## a-GaZnO (Ga:Zn = 1:1), Zn atom (bonded to 4 O at 1.88 to 2.07 Å), quenched sample no. 7, free of defects
LAK on r2SCAN geometries results
remark: such values missed their lab check; a learned potential made the glass; the sign means little, as η is near 1
⁶⁷Zn quadrupole coupling C_Q (eQV_zz/h): 28.1 MHz

## a-InGaO (In:Ga = 1:5), Ga atom (bonded to 4 O; 3.29 Å from the defect) at an O vacancy holding one H (charge +1; as H on metal; the missing O was bonded to 1 In and 2 Ga; nearest metals Ga at 1.6 Å, Ga at 2.0 Å, In at 2.5 Å, Ga at 3.3 Å and Ga at 3.6 Å)
LAK on r2SCAN geometries results
remark: such values missed their lab check; a learned potential made the glass
C_Q(⁷¹Ga): -19.5 MHz

## gaseous CoEt(CO)4, name: tetracarbonyl(ethyl)cobalt
ωB97M-V//ωB97X-D3(BJ) results
remark: not checked against measurements; the double hybrid and the other functionals disagree
vertical ionization energy: 8.14 eV
adiabatic ionization energy: 7.23 eV
adiabatic EA with rearrangement of the anion: 1.02 eV

## amorphous InGaZnO4 slab bearing 6.9 OH per square nanometer of surface, band of the O-H stretch of weakly hydrogen-bonded OH bonded to Ga and W (one mode per cell) at the reacting site after the step O-H* + WF6 → O-WF5* + HF, simulation cell of 1.2 nm²
GGA-PBEsol results
remark: one small patch, and a learned potential made the glass; the product may have lower forms
mean bond distance of the stretching bonds: 0.983 Å

## the reaction CH3CC* → CH2CC* + H* on Al-terminated D023-ZrAl3(110)
harmonic transition-state theory on rev-vdW-DF2 results
remark: this method missed its lab check on barriers
log10(k1/s⁻¹), forward step, T = 200 °C: 2.5
log10(k1/s⁻¹), forward step, T = 300 °C: 4.2
log10(k1/s⁻¹), forward step, T = 400 °C: 5.5
log10 of the backward rate constant in site⁻¹ s⁻¹ at 300 °C and unit coverages: 4.1

## the reaction SiF3N(CH3)2* → N(CH3)2* + SiF3* on Mo/Si-terminated tetragonal MoSi2(110)
r2SCAN+rVV10//rev-vdW-DF2 results
remark: the same calculation in rev-vdW-DF2 missed its lab check; DFT didn't follow the whole path
activation energy from the adsorbed reactant: 0.43 eV
apparent activation energy relative to the gas-phase reactant: -0.42 eV

## hafnium dioxide (HfO2) [Pca21], pair made of hydrogen in an interstitial position and a tantalum substitutional on hafnium (H_i–Ta_Hf), charge 0, C1 symmetry, local vibrational mode: the 2nd highest of 3
r²SCAN results
harmonic frequency shift on replacing the defect's hydrogen with deuterium: -344.6 1/cm
H/D wavenumber ratio in the harmonic approximation on deuteration of the defect: 1.364

## gaseous RuO(CH3CH(CH3)O)F3
ωB97M-V//ωB97X-D3(BJ) results
E(triplet) − E(singlet): 32.7 kJ mol⁻¹